formula & symmetry & functional & result \\
\hline
V₃FePt₆ intermetallic & #11 & DFT (r2SCAN) & dNN(Fe–Pt) 2.64 angstrom; dNN(V–Pt) 2.65 angstrom; nearest-neighbour spacing d(Pt–Pt) 2.70 angstrom \\
YHf₂Co₂ intermetallic & #139 & DFT (r2SCAN) & nearest-neighbour spacing d(Co–Co) 2.20 angstrom; dNN(Hf–Co) 2.60 angstrom; dNN(Y–Co) 3.26 angstrom \\
La2InGa & Fm-3m & DFT (r2SCAN) & ⟨q_Bader⟩(La) 1.20 e; ⟨q_Bader⟩(In) -1.22 e; ⟨q_Bader⟩(Ga) -1.18 e \\
La₃Ag intermetallic & #44 & DFT (r2SCAN) & La 5d partial density of states at the Fermi level per eV per La atom 0.98; La 4f partial density of states at the Fermi level per eV per La atom 0.092; Ag 4d partial density of states at the Fermi level per eV per Ag atom 0.051 \\
C12H8Br2CoN4 & Pnnm & r2SCAN+rVV10 & energy above the hull (EAH) 286 meV atom⁻¹; cohesive energy of the solid 5.11 eV per atom; ρ_calc 2.09 g cm⁻³ \\
Pb₄MgTiNb₂O₁₂ & #25 & DFT (r2SCAN) & Vzz at the Mg nucleus -0.27 ×10²¹ V/m²; asymmetry parameter η of the Mg EFG tensor 0.10; Mg quadrupolar coupling constant CQ (absolute value) 1.31 MHz; highest Mg NQR frequency 0.392 MHz; Vzz at the Ti nucleus 2.60 ×10²¹ V/m²; asymmetry parameter η of the Ti EFG tensor 0.47 \\
ZnAl & Cm & DFT (r2SCAN) & dNN(Zn–Al) 2.73 angstrom; nearest-neighbour spacing d(Zn–Zn) 2.73 angstrom \\
rubidium plutonium iodide (Rb₆PuI₈) & #148 & r2SCAN+U & net magnetic moment μ 0.40 μB/atom \\